Computed values

MoO₂Cl₂ adsorbate on a Mo/Si-terminated (110) slab of tetragonal MoSi₂ by rev-vdW-DF2 -> shortest Mo-Si distance (adsorbate Mo, surface Si) 2.42 angstrom, d_min(Mo_ads-Mo_surf) 2.84 angstrom, shortest Cl-Mo distance (adsorbate Cl, surface Mo) 2.52 angstrom, shortest O-Si distance (adsorbate O, surface Si) 1.74 angstrom, shortest O-Mo distance (adsorbate O, surface Mo) 2.02 angstrom, longest Mo–Cl bond in the adsorbed species 2.59 angstrom
anatase cell of 8 TiO₂ units with 6 of its titanium atoms replaced by zirconium, one special quasirandom structure, unstressed, P1̄, a ≤ b in the ideal anatase setting, single-domain constant-strain response at 0 K by DFT-PBEsol (remark: the same calculation in r2SCAN+rVV10 missed its lab check) -> average total (electronic + ionic) dielectric constant 23.3, static κ along the a axis 25.1, b-axis static dielectric constant 27.9, c-axis static κ 16.9